monoclinic Sr2PtZn in P21/m, (1 0 0) surface, 11.5 Å film by r2SCAN => work function 3.1 eV
hexagonal ScIrSn in P-62m, (10-10) surface, 19.5 Å film by BEEF-vdW => work function 4.2 eV
orthorhombic Cs2Cu2SSe in Amm2, (0 1 0) surface, 5.4 Å film by PBEsol => ionization potential 2.2 eV
cubic Laves phase TiCr2, copper on the chromium site, 1 in 16 by r2SCAN => substitution energy 0.7 eV
tetragonal SrAu5Ga in I-4m2 by PBEsol => volume 19 Å³ per atom
Ta2N in P-31m, Ge substituting for Ta, 16.7% Ge by r2SCAN => lattice constant a 5.376 Å, lattice constant c 4.867 Å, mean distance from the doped site to its 3 nearest neighbours 2.485 Å, change in volume per atom 1.992 %
orthorhombic Ru3Al2B2 in Cmmm, (1 0 0) surface, 4.5 Å film by HSE06 => density of states within about 0.2 eV of the Fermi level 0.453 states/eV per atom
monoclinic Ga3Al4N7 in C2/m, neutral aluminum vacancy (site 1 of 2), 42-atom cell by r2SCAN+rVV10 (remark: doubtful: the moment doesn't fit the electron count, so bands are partly filled on this k-mesh) => net spin moment of the cell 2.822 μB, largest spin moment on one atom 0.254 μB